Simulation summary

| compound | space group | functional | energy separation to the next conduction band at the CBM [eV] | smallest separation ΔE_min to the next band for near-edge hole states [eV] | m_h* along the lightest direction [m₀] | effective hole mass m_h* along the direction of largest mass [m₀] | abs(E_v↑ − E_v↓) [eV] | splitting between the top two valence bands at the VBM [eV] |
|---|---|---|---|---|---|---|---|---|
| gamma-diindium triselenide | - | r2SCAN+rVV10 | 0.62 | 0.00 | 1.72 | 2.56 | 0.00 | 0.14 |
| ordered Mg0.5Hg0.5O | R-3m | r2SCAN meta-GGA | 3.14 | 0.00 | 1.42 | 2.83 | 0.00 | 0.00 |